Calculated properties

We ran r²SCAN + one-dimensional multiphonon theory with HSE06 coupling on a Mn-for-Si substitution (Mn_Si) in β-silicon nitride [P6₃/m] (M_tot = 2 μ_B at q = +1, M_tot = 3 μ_B at q = 0) (remark: from an extrapolated curve; such values missed their lab check badly, and real capture can be far faster) and found that its direct multiphonon capture cross-section at 300 K (hole capture at charge 0) is 4.1e-15 cm².

When a Co interstitial defect (Coᵢ) in gallium nitride (GaN) (M_tot = 3 μ_B at q = +2, M_tot = 2 μ_B at q = +1) is calculated with DD-r²SCAN + one-dimensional multiphonon theory with HSE06 coupling (remark: other routes probably dominate; such values missed their lab check badly, and real capture can be far faster), the direct multiphonon capture cross-section at 300 K (electron capture at charge +2) is 1.1e-23 cm².

When the B–vacancy pair (V_Si–B_Si) in silicon (Si) (M_tot = 1 μ_B at q = 0, M_tot = 2 μ_B at q = -1) is calculated with DD-r²SCAN + one-dimensional multiphonon theory with HSE06 coupling (remark: the spin is unsure; the carrier changes its orbital on the way; from an extrapolated curve; such values missed their lab check badly, and real capture can be far faster), the direct multiphonon capture cross-section at 300 K (electron capture at charge 0) is 7.3e-16 cm².

We ran r²SCAN + one-dimensional multiphonon theory with HSE06 coupling on the H–Hf complex (Hᵢ–Hf_Si) in low quartz (silica) (M_tot = 0 μ_B at q = +1, M_tot = 1 μ_B at q = 0) (remark: one charge is never the lowest (negative U); such values missed their lab check badly, and real capture can be far faster) and found that its direct multiphonon capture cross-section at 300 K (hole capture at charge 0) is 1.2e-24 cm².

When C on O's site next to interstitial H in monoclinic HfO2 [P21/c] (on the O site with 3 Hf neighbours at a mean 2.08 Å, net spin 1 μB at charge +2 and 0 μB at charge +1) is calculated with HISS + one-dimensional multiphonon theory with HSE06 coupling (remark: it has rearranged away from the named sites; one charge is never the lowest (negative U); other routes probably dominate; such values missed their lab check badly, and real capture can be far faster), the direct multiphonon capture cross-section at 300 K (electron capture at charge +2) is 1e-24 cm².

When a Co-for-Ga substitution (Co_Ga) in IGZO (InGaZnO₄) [P2/m] (ordered-cation model, N↑ − N↓ equivalent to 4 μB at q = 0 and 3 μB at q = -1) is calculated with HISS + one-dimensional multiphonon theory with HSE06 coupling (remark: other routes probably dominate; such values missed their lab check badly, and real capture can be far faster), the direct multiphonon capture cross-section at 300 K (electron capture at charge 0) is 3.7e-19 cm² and the direct multiphonon capture cross-section at 300 K (hole capture at charge -1) is 9.5e-18 cm².

When S on Si's site in 4H-SiC [P63mc] (on the quasi-cubic site of Si, net spin 1 μB at charge +1 and 0 μB at charge 0) is calculated with r²SCAN + one-dimensional multiphonon theory with HSE06 coupling (remark: the same atoms are lower as another defect; other routes probably dominate; such values missed their lab check badly, and real capture can be far faster), the direct multiphonon capture cross-section at 300 K (electron capture at charge +1) is 7.7e-16 cm² and the direct multiphonon capture cross-section at 300 K (hole capture at charge 0) is 2.7e-22 cm².

When a W-for-Ga substitution (W_Ga) in β-gallium oxide (on Ga bonded to 6 O at 2.00 Å on average, magnetization 1 μB per cell at charge +2 and 2 μB per cell at charge +1) is calculated with HSE06 + one-dimensional multiphonon theory (remark: the carrier changes its orbital on the way; from an extrapolated curve; other routes probably dominate; such values missed their lab check badly, and real capture can be far faster), the direct multiphonon capture cross-section at 300 K (electron capture at charge +2) is 1.8e-15 cm², the direct multiphonon capture cross-section at 150 K (electron capture at charge +2) is 3.6e-15 cm², the direct multiphonon capture cross-section at 450 K (electron capture at charge +2) is 1.1e-15 cm², the direct multiphonon capture coefficient at 300 K (electron capture at charge +2) is 4e-08 cm³/s and the activation energy of the capture cross-section near 300 K (electron capture at charge +2) is -0.03 eV.

We ran HSE06 + one-dimensional multiphonon theory on interstitial O (Oᵢ) in corundum (alumina) (M_tot = 1 μ_B at q = -1, M_tot = 0 μ_B at q = -2) (remark: one charge is never the lowest (negative U); from an extrapolated curve; other routes probably dominate; depends on where the coupling is taken; such values missed their lab check badly, and real capture can be far faster) and found that its direct multiphonon capture cross-section at 300 K (hole capture at charge -2) is 5.1e-15 cm², its direct multiphonon capture cross-section at 150 K (hole capture at charge -2) is 6.2e-15 cm², its direct multiphonon capture cross-section at 450 K (hole capture at charge -2) is 6.3e-15 cm², its direct multiphonon capture coefficient at 300 K (hole capture at charge -2) is 4.1e-08 cm³/s and its activation energy of the capture cross-section near 300 K (hole capture at charge -2) is 0.01 eV.

We ran HSE06 + one-dimensional multiphonon theory on Be on Al's site next to a vacancy of Al in wurtzite AlN [P63mc] (net spin 1 μB at charge +1 and 0 μB at charge 0, in a metastable form at charge +1) (remark: the same atoms are lower as another defect; may be a broken-symmetry spin state; the spin is unsure; from an extrapolated curve; near or past the s-wave limit, so it only shows fast capture; such values missed their lab check badly, and real capture can be far faster) and found that its direct multiphonon capture cross-section at 300 K (hole capture at charge 0) is 1.1e-14 cm², its direct multiphonon capture cross-section at 150 K (hole capture at charge 0) is 1.2e-14 cm², its direct multiphonon capture cross-section at 450 K (hole capture at charge 0) is 1.1e-14 cm², its direct multiphonon capture coefficient at 300 K (hole capture at charge 0) is 9.8e-08 cm³/s and its activation energy of the capture cross-section near 300 K (hole capture at charge 0) is 0.00 eV.

We ran HSE06 + one-dimensional multiphonon theory on an Al-for-Zr substitution (Al_Zr) in monoclinic zirconia [P2₁/c] (M_tot = 2 μ_B at q = +1, M_tot = 1 μ_B at q = 0) (remark: the same atoms are lower as another defect; the host also self-traps holes; from an extrapolated curve; such values missed their lab check badly, and real capture can be far faster) and found that its direct multiphonon capture cross-section at 300 K (hole capture at charge 0) is 1.9e-15 cm², its direct multiphonon capture cross-section at 150 K (hole capture at charge 0) is 1.8e-15 cm², its direct multiphonon capture cross-section at 450 K (hole capture at charge 0) is 1.9e-15 cm², its direct multiphonon capture coefficient at 300 K (hole capture at charge 0) is 1.2e-08 cm³/s and its activation energy of the capture cross-section near 300 K (hole capture at charge 0) is 0.00 eV.